Calculated properties

| crystal | system | functional | remark | result |
|---|---|---|---|---|
| non-crystalline SiO$_{2}$ with 4.1 surface OH groups per square nanometer | reaction OctPO3H2 → C8H18O3P* + H* (by O-H scission, opening one of the surface's Si-O bonds; OctPO3H2 = octylphosphonic acid), 2.90 nm² supercell, gas pressure 10 Pa | transition-state theory on HSE06-D3(BJ)//r²SCAN+rVV10 | r2SCAN+rVV10 missed its lab check on sticking probabilities; a lower path may exist; one patch of a glass that a learned potential made; the product can fall back, so it assumes a further step that takes 1 s; the slab has a lower form | log10 of the net rate per site in s⁻¹, ignoring competing reactions (150 °C) 0.8; log10 of the net rate per site in s⁻¹, ignoring competing reactions (250 °C) 0.5; log10 of the net rate per site in s⁻¹, ignoring competing reactions (350 °C) -1.8; log10 of the net rate per site in s⁻¹, ignoring competing reactions (450 °C) -4.0 |
| clean tungsten (110) surface | reaction Mo(C6H6)2 → C12H11Mo* + H* (by C-H scission) at a full inhibitor layer of bis(dimethylamino)dimethylsilane (bound by SiMe2(NMe2)2 → SiC4H12N* + C2H6N*; 1.3 per nm²), 1.48 nm² supercell, gas pressure 10 Pa | transition-state theory on optB88-vdW//r²SCAN+rVV10 | not checked against measurements; a structure isn't fully relaxed; assumes that the H is carried off; the inhibitors move aside, over an unknown barrier; with estimated vibrations | log10 of the net rate per site in s⁻¹, ignoring competing reactions (150 °C) -3.5; log10 of the net rate per site in s⁻¹, ignoring competing reactions (250 °C) -2.9; log10 of the net rate per site in s⁻¹, ignoring competing reactions (350 °C) -2.5 |
| non-crystalline Al$_{2}$O$_{3}$ with 7.2 surface OH groups per square nanometer | reaction [C2H5O]* + Mo(cht)(CO)3 → [C2H5O]Mo(cht)(CO)2* + CO (Mo(cht)(CO)3 = tricarbonyl(cycloheptatriene)molybdenum) at a full inhibitor layer of ethanol (bound by EtOH + OH* → C2H5O* + H2O; 5.4 per nm²), 1.11 nm² supercell, gas pressure 10 Pa | transition-state theory on optB88-vdW//r²SCAN+rVV10 | not checked against measurements; a spectator ligand has slipped on or left its metal; an unconfirmed saddle; one patch of a glass that a learned potential made; the separated products may be too high; the slab has a lower form; with estimated vibrations | log10 of the net rate per site in s⁻¹, ignoring competing reactions (150 °C) -22.3; log10 of the net rate per site in s⁻¹, ignoring competing reactions (250 °C) -18.5; log10 of the net rate per site in s⁻¹, ignoring competing reactions (350 °C) -15.9 |
| non-crystalline HfO$_{2}$ with 6.7 surface OH groups per square nanometer | reaction [C2H3O2]* + Ru(tmm)(CO)3 → [C2H3O2]Ru(tmm)(CO)2* + CO (Ru(tmm)(CO)3 = tricarbonyl(trimethylenemethane)ruthenium) at a full inhibitor layer of acetic acid (bound by AcOH + OH* → C2H3O2* + H2O; 6.7 per nm²), 1.19 nm² supercell, gas pressure 10 Pa | transition-state theory on rev-vdW-DF2//r²SCAN+rVV10 | not checked against measurements; an unconfirmed saddle; one patch of a glass that a learned potential made; with estimated vibrations | log10 of the net rate per site in s⁻¹, ignoring competing reactions (150 °C) -17.1; log10 of the net rate per site in s⁻¹, ignoring competing reactions (250 °C) -14.0; log10 of the net rate per site in s⁻¹, ignoring competing reactions (350 °C) -11.8 |
| amorphous Si$_{3}$N$_{4}$ surface with 4.3 NH$_{2}$ nm⁻² and 4.3 NH nm⁻² | reaction N-H* + MoCl5 → N-MoCl4* + HCl at a full inhibitor layer of methanesulfonic acid (bound by MeSO3H + NH2* → CH3SO3* + NH3; 3.4 per nm²), less one molecule per cell,, 1.16 nm² supercell, gas pressure 10 Pa | transition-state theory on r²SCAN+rVV10 | not checked against measurements; its edge-sharing tetrahedra may be unusually reactive; one patch of a glass that a learned potential made; the slab has a lower form; with estimated vibrations | log10 of the net rate per site in s⁻¹, ignoring competing reactions (250 °C) -1.2; log10 of the net rate per site in s⁻¹, ignoring competing reactions (400 °C) -0.6; log10 of the net rate per site in s⁻¹, ignoring competing reactions (550 °C) -0.2 |
| bare Ru(0001) | reaction [C6H5N]H* + Ta(NtBu)(NMe2)3 → [C6H5N]Ta(NtBu)(NMe2)2* + HNMe2 (Ta(NtBu)(NMe2)3 = (tert-butylimido)tris(dimethylamido)tantalum) at a full inhibitor layer of aniline (bound by aniline → C6H6N* + ½ H2; 1.9 per nm²), 1.57 nm² cell, gas at 10 Pa | transition-state theory on r²SCAN+rVV10 | not checked against measurements; with estimated vibrations | log10 of the net rate per site in s⁻¹, ignoring competing reactions (150 °C) -0.7; log10 of the net rate per site in s⁻¹, ignoring competing reactions (250 °C) -1.9; log10 of the net rate per site in s⁻¹, ignoring competing reactions (350 °C) -2.7 |
| TiN(100) (clean surface) | reaction [CHO2]* + MoCl5 → Cl* + [CHO2]MoCl4* at a full inhibitor layer of HCOOH (bound by HCOOH → CHO2* + ½ H2; 5.6 per nm²), 1.78 nm² supercell, gas pressure 10 Pa | transition-state theory on r²SCAN+rVV10 | not checked against measurements; each molecule is taken to wait as the bound ion; from a constrained structure, not a true saddle; its electronic state is in doubt; the adsorbed precursor is ionized, so this holds only at about one per cell; the product can fall back, so it assumes a further step that takes 1 s; with estimated vibrations | log10 of the net rate per site in s⁻¹, ignoring competing reactions (250 °C) -1.6; log10 of the net rate per site in s⁻¹, ignoring competing reactions (400 °C) -3.7; log10 of the net rate per site in s⁻¹, ignoring competing reactions (550 °C) -5.7 |